First-principles data

When Li2Nb2Fe3CoP4 (space group P-42m) (double counting: fixed, bands: r2scan, kelvin: 600) is calculated with r2SCAN+DMFT at 600 K with a fixed double counting, paramagnetic, the paramagnet's gap by DMFT is 0.0 eV, the paramagnet's largest lasting local moment along one axis by DMFT is 0.99 μB and the largest instantaneous local moment along one axis by DMFT is 1.88 μB.
We ran PBEsol+DMFT at 600 K with U = 6.8 eV and a fixed double counting, paramagnetic on Co₇H (space group R3̄m) (u: 6.8, double counting: fixed, kelvin: 600) and found that its paramagnet's gap by DMFT is 0.0 eV, its mass enhancement by DMFT is 2.10, its electronic heat capacity coefficient γ by DMFT, per formula unit is 92.3 mJ/(mol K²), its paramagnet's largest lasting local moment along one axis by DMFT is 0.80 μB and its largest instantaneous local moment along one axis by DMFT is 1.62 μB.
We ran PBEsol+DMFT at 600 K with a fixed double counting, paramagnetic on Mn₃Ti₂Si (space group P6₃/mmc) (double counting: fixed, bands: pbesol, kelvin: 600) and found that its paramagnet's gap by DMFT is 0.0 eV, its mass enhancement by DMFT is 1.80, its electronic heat capacity coefficient γ by DMFT, per formula unit is 27.8 mJ/(mol K²), its paramagnet's largest lasting local moment along one axis by DMFT is 0.82 μB and its largest instantaneous local moment along one axis by DMFT is 2.18 μB.
We ran r2SCAN+DMFT at 600 K with a fixed double counting, paramagnetic on In₃Co₈Ti₃Hf₂ (space group Pm3̄m) (double counting: fixed, bands: r2scan, kelvin: 600) and found that its paramagnet's gap by DMFT is 0.0 eV, its paramagnet's largest lasting local moment along one axis by DMFT is 0.36 μB and its largest instantaneous local moment along one axis by DMFT is 1.56 μB.
We ran r2SCAN+DMFT at 600 K, paramagnetic on Sr3Ti2VN6 (space group P4/nmm) (double counting: following, bands: r2scan, kelvin: 600) and found that its paramagnet's gap by DMFT is 0.0 eV, its paramagnet's largest lasting local moment along one axis by DMFT is 0.85 μB and its largest instantaneous local moment along one axis by DMFT is 1.68 μB.
We ran PBEsol+DMFT at 600 K with a fixed double counting, paramagnetic on GaCo₃Sc₃Ge₂ (space group P6̄2m) (double counting: fixed, bands: pbesol, kelvin: 600) and found that its paramagnet's gap by DMFT is 0.0 eV, its mass enhancement by DMFT is 1.53, its electronic heat capacity coefficient γ by DMFT, per formula unit is 21.7 mJ/(mol K²), its paramagnet's largest lasting local moment along one axis by DMFT is 0.36 μB and its largest instantaneous local moment along one axis by DMFT is 1.50 μB.
When VNiRh4Ga2 (space group P4/mmm) (double counting: fixed, kelvin: 600) is calculated with PBEsol+DMFT at 600 K with a fixed double counting, paramagnetic, the paramagnet's gap by DMFT is 0.0 eV, the mass enhancement by DMFT is 1.40, the electronic heat capacity coefficient γ by DMFT, per formula unit is 14.6 mJ/(mol K²), the paramagnet's largest lasting local moment along one axis by DMFT is 0.30 μB and the largest instantaneous local moment along one axis by DMFT is 1.77 μB.
When AlV₇Ti₄ (space group P3̄m1) (double counting: fixed, bands: pbesol, kelvin: 600) is calculated with PBEsol+DMFT at 600 K with a fixed double counting, paramagnetic, the paramagnet's gap by DMFT is 0.0 eV, the mass enhancement by DMFT is 1.77, the electronic heat capacity coefficient γ by DMFT, per formula unit is 105.7 mJ/(mol K²), the paramagnet's largest lasting local moment along one axis by DMFT is 1.38 μB and the largest instantaneous local moment along one axis by DMFT is 2.33 μB.
When VTe₃ (space group Cmcm) is calculated with r2SCAN+DMFT at 600 K with a fixed double counting, paramagnetic, the paramagnet's gap by DMFT is 0.0 eV, the mass enhancement by DMFT is 1.23, the electronic heat capacity coefficient γ by DMFT, per formula unit is 6.2 mJ/(mol K²), the largest instantaneous local moment along one axis by DMFT is 1.90 μB and the paramagnet's largest lasting local moment along one axis by DMFT is 0.26 μB.
We ran PBEsol+DMFT at 600 K with a fixed double counting, paramagnetic on Co₂NdCa (space group R3m) (double counting: fixed, kelvin: 600) (remark: 4f levels left out; 4f moments left out) and found that its paramagnet's gap by DMFT is 0.0 eV, its mass enhancement by DMFT is 1.70, its electronic heat capacity coefficient γ by DMFT, per formula unit is 31.1 mJ/(mol K²), its paramagnet's largest lasting local moment along one axis by DMFT is 0.50 μB and its largest instantaneous local moment along one axis by DMFT is 1.49 μB.
We ran r2SCAN+DMFT at 600 K, paramagnetic on V₄GaO₁₀ (space group C2/m) (double counting: following, bands: r2scan, kelvin: 600) and found that its paramagnet's gap by DMFT is 0.0 eV, its mass enhancement by DMFT is 1.41, its electronic heat capacity coefficient γ by DMFT, per formula unit is 16.4 mJ/(mol K²), its paramagnet's largest lasting local moment along one axis by DMFT is 0.31 μB and its largest instantaneous local moment along one axis by DMFT is 1.50 μB.
When Rh₂La₃Ge₄ (space group C2/m) is calculated with r2SCAN+DMFT at 600 K with a fixed double counting, paramagnetic, the paramagnet's gap by DMFT is 0.0 eV, the mass enhancement by DMFT is 1.03, the electronic heat capacity coefficient γ by DMFT, per formula unit is 9.5 mJ/(mol K²), the largest instantaneous local moment along one axis by DMFT is 1.21 μB and the paramagnet's largest lasting local moment along one axis by DMFT is 0.04 μB.
When Ru₂Co (space group R3̄m) (double counting: fixed, bands: pbesol, kelvin: 600) is calculated with PBEsol+DMFT at 600 K with a fixed double counting, paramagnetic, the paramagnet's gap by DMFT is 0.0 eV, the mass enhancement by DMFT is 2.02, the electronic heat capacity coefficient γ by DMFT, per formula unit is 22.4 mJ/(mol K²), the paramagnet's largest lasting local moment along one axis by DMFT is 1.04 μB and the largest instantaneous local moment along one axis by DMFT is 1.74 μB.
We ran PBEsol+DMFT at 600 K with a fixed double counting, paramagnetic on VF4 (space group P21/c) (double counting: fixed, bands: pbesol, kelvin: 600) and found that its paramagnet's gap by DMFT is 1.1 eV, its paramagnet's largest lasting local moment along one axis by DMFT is 1.02 μB and its largest instantaneous local moment along one axis by DMFT is 1.49 μB.
When ZrCoGe (space group P-62m) (double counting: fixed, bands: pbesol, kelvin: 600) is calculated with PBEsol+DMFT at 600 K with a fixed double counting, paramagnetic, the paramagnet's gap by DMFT is 0.0 eV, the mass enhancement by DMFT is 1.71, the electronic heat capacity coefficient γ by DMFT, per formula unit is 11.7 mJ/(mol K²), the paramagnet's largest lasting local moment along one axis by DMFT is 0.53 μB and the largest instantaneous local moment along one axis by DMFT is 1.52 μB.
When CoIr (space group I41/amd) (double counting: fixed, kelvin: 600) is calculated with r2SCAN+DMFT at 600 K with a fixed double counting, paramagnetic, the paramagnet's gap by DMFT is 0.0 eV.
We ran PBEsol+DMFT at 600 K with a fixed double counting, paramagnetic on TlV₄LiC₄₂S₈ (space group P3) (double counting: fixed, bands: pbesol, kelvin: 600) and found that its paramagnet's gap by DMFT is 0.0 eV, its mass enhancement by DMFT is 1.78, its electronic heat capacity coefficient γ by DMFT, per formula unit is 65.1 mJ/(mol K²), its paramagnet's largest lasting local moment along one axis by DMFT is 0.73 μB and its largest instantaneous local moment along one axis by DMFT is 1.91 μB.
When Ti₄MgK₄Te₉ (space group P3m1) (double counting: fixed, kelvin: 600) is calculated with PBEsol+DMFT at 600 K with a fixed double counting, paramagnetic, the paramagnet's gap by DMFT is 0.0 eV, the mass enhancement by DMFT is 2.20, the electronic heat capacity coefficient γ by DMFT, per formula unit is 157.6 mJ/(mol K²), the paramagnet's largest lasting local moment along one axis by DMFT is 0.90 μB and the largest instantaneous local moment along one axis by DMFT is 1.67 μB.
We ran r2SCAN+DMFT at 600 K with a fixed double counting, paramagnetic on Fe₄LiN₄ (space group P2₁/m) and found that its paramagnet's gap by DMFT is 0.0 eV, its largest instantaneous local moment along one axis by DMFT is 2.02 μB and its paramagnet's largest lasting local moment along one axis by DMFT is 0.81 μB.
We ran PBEsol+DMFT at 600 K with a fixed double counting, paramagnetic on CoLaSi (space group P4/nmm) (double counting: fixed, kelvin: 600) and found that its paramagnet's gap by DMFT is 0.0 eV, its mass enhancement by DMFT is 1.60, its electronic heat capacity coefficient γ by DMFT, per formula unit is 11.5 mJ/(mol K²), its paramagnet's largest lasting local moment along one axis by DMFT is 0.30 μB and its largest instantaneous local moment along one axis by DMFT is 1.43 μB.
We ran PBEsol+DMFT at 600 K with a fixed double counting, paramagnetic on CuPd₄Ni₃ (space group P4mm) (double counting: fixed, bands: pbesol, kelvin: 600) and found that its paramagnet's gap by DMFT is 0.0 eV, its mass enhancement by DMFT is 2.06, its electronic heat capacity coefficient γ by DMFT, per formula unit is 93.3 mJ/(mol K²), its paramagnet's largest lasting local moment along one axis by DMFT is 0.63 μB and its largest instantaneous local moment along one axis by DMFT is 1.07 μB.
We ran r2SCAN+DMFT at 600 K with a fixed double counting, paramagnetic on Ti₇Rb₆Te₁₄ (space group R3) and found that its paramagnet's gap by DMFT is 0.0 eV, its largest instantaneous local moment along one axis by DMFT is 1.58 μB and its paramagnet's largest lasting local moment along one axis by DMFT is 0.69 μB.
When Be₆Pd₄CoFe (space group P4/mmm) (double counting: fixed, bands: pbesol, kelvin: 600) is calculated with PBEsol+DMFT at 600 K with a fixed double counting, paramagnetic, the paramagnet's gap by DMFT is 0.0 eV, the mass enhancement by DMFT is 1.75, the electronic heat capacity coefficient γ by DMFT, per formula unit is 27.4 mJ/(mol K²), the paramagnet's largest lasting local moment along one axis by DMFT is 0.86 μB and the largest instantaneous local moment along one axis by DMFT is 1.75 μB.
When Mn₃Te₄ (space group C2/m) (double counting: fixed, bands: pbesol, kelvin: 600) is calculated with PBEsol+DMFT at 600 K with a fixed double counting, paramagnetic, the paramagnet's gap by DMFT is 0.0 eV, the paramagnet's largest lasting local moment along one axis by DMFT is 3.89 μB and the largest instantaneous local moment along one axis by DMFT is 4.00 μB.